Computed values

1. HfTa5C6 (space group P-3m1), +2.4% uniaxial strain along [0001], other dimensions held: PET-OMat-S (machine-learned potential) energy relative to the unstrained cell 9.968 meV/atom, uniaxial stress, positive in tension 11.33 GPa
2. ordered GaSb0.8As0.2 (space group #160): SevenNet-l3i5 (machine-learned potential) volume 28.1 Å³/atom